Simulation summary

Q: What does r²SCAN give for the (101̄7) facet of Ni₅Ge₃ (R3̄m, No. 166) (spin polarization neglected)?
A: The electron work function is 4.62 eV.

Task: estimate the r²SCAN result for BaRuO₃ (P321, No. 150).
Answer: calculated density 6.49 g/cm³, formation energy with respect to competing phases 20 meV per atom and cohesive energy E_c 5.40 eV atom⁻¹

Q: What does r2SCAN+rVV10 give for W3C15As2O15 (P-1)?
A: The formation energy is -0.65 eV atom⁻¹.

Q: What does r2SCAN+rVV10 give for Na₂BeI₄ (I4̄2m, No. 121)?
A: The atomic volume is 42.0 Å3/atom.

Q: What does r2SCAN+U give for Co₈(IO₃F)(SO₄)₇ (Cm, No. 8)?
A: The maximum magnetic moment on an individual atom is 2.63 μB, the saturation magnetization is 0.00 T and the energetic preference for ferromagnetism over the lowest-lying alternative ordering is -6 meV per magnetic atom.

Task: estimate the r²SCAN result for Mn2Co5Si12 (P4/mmm).
Answer: calculated density 5.39 g/cm³, formation energy with respect to competing phases 42 meV per atom, cohesive energy E_c 4.88 eV atom⁻¹ and DOS at the Fermi level 0.26 per eV per atom

Q: What does r²SCAN give for PdInSb (F-43m)?
A: The G is 24 GPa and the Young's modulus E is 65 GPa.

Task: estimate the r2SCAN+rVV10 result for CdAl4As4Te (I-4).
Answer: formation energy -0.51 eV atom⁻¹

Task: estimate the r²SCAN result for stannite Cu₂ZnSiTe₄.
Answer: K_0 57 GPa

Task: estimate the r²SCAN result for ReC (Pm-3m).
Answer: calculated density 14.23 g/cm³, cohesive energy E_c 6.99 eV atom⁻¹ and DOS at the Fermi level 0.427 per eV per atom

Q: What does r²SCAN give for the (001) facet of NaCaGd₂AlTiO₈ (P4̄2₁m, No. 113)?
A: The VBM depth below vacuum is 4.40 eV.

Q: What does r²SCAN give for Zr₂Au₃Al₄ (Cmce, No. 64)?
A: The magnetic moment per atom is 0.00 μB/atom.